Computed values

With PBE, we obtain for Ba$_{2}$CuO$_{2}$Cl in No. 166 a volumetric mass density of 4.40 g/cm3 and an E$_{coh}$ per atom of 4.65 eV atom⁻¹.
With BEEF-vdW, we obtain for MnAsO$_{2}$(OH) in No. 9 a volumetric mass density of 3.76 g/cm3.